Formula	Symmetry	Case	Theory	Result
Pd$_{4}$ZrMg$_{3}$	P4/mmm	Va$_\text{Mg}^{0}$ defect (14-fold site), 32-site supercell, all Δμ = 0 relative to the elemental phases	r2SCAN	formation energy 2.19 eV
NiCoIr$_{2}$	I$\bar{4}$m2	(100) surface plane, 5.4 Å thin film	MACE-MPA-0 (machine-learned potential)	surface energy σ 2.54 J/m²
Sn$_{2}$Ge$_{2}$S$_{3}$Se$_{5}$	Pm	two-dimensional structure, 3 monolayers	PBEsol+D3(BJ)	computed minimum direct energy gap 0.350 eV
InLaOSe$_{2}$	P4/nmm	(101) surface plane, 7.8 Å thin film	HSE06	computed minimum direct energy gap 2.336 eV